First-principles data

As2PI (space group P3m1, trigonal) / PET-OMat-S (machine-learned potential) (remark: doubtful: it includes the strain energy of another functional's geometry) / E_f: 0.10 eV atom⁻¹
RuNi4Si10 (space group Immm, orthorhombic) / DFT-PBEsol (remark: doubtful: it includes the strain energy of another functional's geometry) / E_f: -0.46 eV atom⁻¹
HfAu2 (space group I4/mmm, tetragonal) / revPBE / E_f: -0.53 eV atom⁻¹
NbMoS3Se (space group P3m1, trigonal) / PBE+D3(BJ) / E_f: -0.98 eV atom⁻¹
Heusler TmAu2In (space group Fm-3m) / MACE-MPA-0 (machine-learned potential) / E_f: -0.70 eV atom⁻¹
TaRuP2 (space group Pmm2) / DFT-PBEsol / E_f: -0.69 eV atom⁻¹
Au2NiSn (space group Fm-3m, cubic) / MACE-MPA-0 (machine-learned potential) / E_f: 0.06 eV atom⁻¹
InBPAs (space group Pmm2) / DFT-PBEsol / E_f: 0.13 eV atom⁻¹
Sn7S2Se5 (space group C2/m, monoclinic) / DFT-PBE / E_f: -0.48 eV atom⁻¹
ZrSnS4 (space group P-3m1, trigonal) / r2SCAN+rVV10 / E_f: -1.24 eV atom⁻¹
ordered Ge0.5Sn0.25Si0.25O2 (space group Pmmm, orthorhombic) / r2SCAN+rVV10 (remark: doubtful: it includes the strain energy of another functional's geometry) / E_f: -2.08 eV atom⁻¹
MgNbO3 (space group Pm-3m, cubic) / DFT-PBEsol / E_f: -2.28 eV atom⁻¹
RhCo2 (space group C2/m, monoclinic) / PET-OMat-S (machine-learned potential) / E_f: 0.06 eV atom⁻¹
Ag2KInF6 (space group Fm-3m, cubic) / PET-MAD-S 1.6 (machine-learned potential) / E_f: -2.01 eV atom⁻¹
WZrS2Te2 (space group P-6m2) / DFT (LDA) / E_f: -0.74 eV atom⁻¹
antifluorite Mg2Ge (space group Fm-3m, cubic) / DFT (r2SCAN) / E_f: -0.35 eV atom⁻¹; vs lab value: formation enthalpy -0.398 eV/atom
SrIn2Si2 (space group I4/mmm, tetragonal) / r2SCAN+D4 (remark: doubtful: it includes the strain energy of another functional's geometry) / E_f: -0.13 eV atom⁻¹
RuIn3 (space group P42/mnm, tetragonal) / PET-OMat-S (machine-learned potential) / E_f: -0.15 eV atom⁻¹
Cr2Se3 (space group R-3, rhombohedral) / DFT (LDA) / E_f: -0.42 eV atom⁻¹; vs lab value: Cr2Se3 (γ): formation enthalpy -246.7 kJ/mol (298.15 K, from Gibbs energy at 453 K and calorimetric entropies, electrochemical cell)
Lu2FeAl3 (space group R-3m, rhombohedral) / DFT-PBE / E_f: -0.42 eV atom⁻¹
ordered W0.5Mo0.5SeTe (space group P21/m, monoclinic) / PBE+D3(BJ) / E_f: -0.37 eV atom⁻¹
Ta3WS8 (space group Imm2, orthorhombic) / PET-OMAD-S (machine-learned potential) (remark: doubtful: it includes the strain energy of another functional's geometry) / E_f: -1.08 eV atom⁻¹
GdPd2Cd4 (space group P42/mnm, tetragonal) / PBE+U / E_f: -0.40 eV atom⁻¹
CdZn3Se3Te (space group Pmm2) / PET-OMAD-S+D3(BJ) (machine-learned potential) / E_f: -0.48 eV atom⁻¹
ordered Sn0.5Si0.5O2 (space group P2, monoclinic) / DFT-PBEsol / E_f: -2.07 eV atom⁻¹
Sr2TiSnO6 (space group I4/m, tetragonal) / DFT-PBE (remark: doubtful: it includes the strain energy of another functional's geometry) / E_f: -2.65 eV atom⁻¹
ordered Sn0.75Ge0.25Se, 2D form / DFT (r2SCAN) (remark: doubtful: it includes the strain energy of another functional's geometry) / E_f: -0.12 eV atom⁻¹
ScGeSe2I (space group I-4m2) / DFT-PBEsol / E_f: -0.80 eV atom⁻¹
RbLaCuO3 (space group Imm2, orthorhombic) / PW91 / E_f: -1.90 eV atom⁻¹
Ru2RhCoAl4 (space group P4/mmm, tetragonal) / DFT (r2SCAN) (remark: doubtful: it includes the strain energy of another functional's geometry) / E_f: -0.83 eV atom⁻¹
AgCu5Sn2 (space group Pm) / DFT-PBE / E_f: 0.05 eV atom⁻¹
ordered WSe0.5Te1.5 (space group P3m1, trigonal) / optB88-vdW / E_f: -0.10 eV atom⁻¹